DFT results

With r²SCAN+rVV10, we obtain for a surface W atom (bonded to H and 10 W, and to C of the adsorbate; level with the adsorbate-free surface's top heavy atom) beside intact adsorbed MeCHO on pristine W(110) (coverage = 0.88/nm2) a d_W-H of 1.96 angstrom, a minimum W–W bond length of 2.66 angstrom, a d_max(W–W) of 3.31 angstrom and a r(W_surf–C_ads) of 2.29 angstrom.